Simulation summary

Q: What does PBEsol ΔSCF on HSE06 geometries give for an O atom (bonded to 2 Si at 1.61 to 1.63 Å with an angle of 160°; 3.5 Å from the defect's centre; 2.8 Å into the amorphous SiO2 from the interface) at a Si dangling bond (backed by two O and one Si) with added SH (charge 0; 2.1 Å into the amorphous SiO2 from the interface) in a stack of SiO$_2$/Si(110) interface (remark: atoms' shifts narrowly missed their lab check; one small model of the interface)?
A: The O 1s BE shift (reference: mean peak position inside the amorphous SiO$_2$, defect absent) is -0.06 eV, the O 1s initial-state shift with respect to the average binding energy in the interior of the amorphous SiO$_2$ without the defect is 0.20 eV and the O 1s binding energy shift arising from final-state effects, relative to the average line inside the amorphous SiO$_2$ in the absence of the defect is -0.26 eV.

Task: estimate the r²SCAN ΔSCF result for an O atom (neighbours Ga at 1.94 Å (which has 4 O), Zn at 1.96 Å (4 O), Zn at 1.97 Å (4 O), Zn at 2.01 Å (3 O); 2.57 Å from the defect) at an O vacancy (charge +2; the missing O was bonded to 4 Zn; nearest metals Zn at 2.4 Å, Zn at 2.8 Å, Zn at 3.0 Å, Zn at 3.1 Å and Ga at 3.6 Å) in amorphous phase of In-Ga-Zn-O with 1:3:6 cation stoichiometry (remark: not checked against measurements; a learned potential made the glass; includes a lasting rearrangement of the glass; without the cell's charged background, about 0.2 eV higher per unit of positive charge).
Answer: ΔE$_B$(O 1s) with respect to the pristine-film O average 0.80 eV